DFT results

We ran HSE on the (110) surface of TaRuAu (I4mm) (9.3 Å film) (remark: doubtful) and found that its work function φ is 4.88 eV.
We ran rMS-RPBEl on a (001) film of InSe (about 9 Å thick, with Pb for the outermost In) and found that its work function φ is 3.12 eV.